According to r2SCAN+rVV10, the reaction Mg-O + NH3 → Mg-NH2 + H-O of one molecule with one Mg-O bond in a-MgSiO3 (at one 1.88 Å bond picked for a low product, with the attacked Mg bonded to 4 O, and the leaving O to 1 Si and 2 Mg at angles of 118° and 119° to the bond, in the product) (remark: a learned potential made the glass; other bonds change too; the attacked bond doesn't fully break) has a distance from the attacked Mg to the leaving O of 2.12 Å, a distance from the attacked Mg to the molecule's N of 2.06 Å, a distance from the molecule's N to the transferred H of 4.04 Å and a distance from the leaving O to the transferred H of 0.98 Å.